DFT results

1. cubic gallium arsenide (GaAs) in #216, Te_As at the As core of the vacancy-type Frank partial dislocation, b = 1/3⟨111⟩, ξ = ⟨110⟩, SF plane (111), best core geometry from the search, supercell length 16.0 Å per defect along the line: DFT-r2SCAN (remark: not checked against measurements; includes the potential of a charged line, which depends on the cell) charge transition level ε(+1/-1) at the dislocation core, relative to the bulk VBM 0.54 eV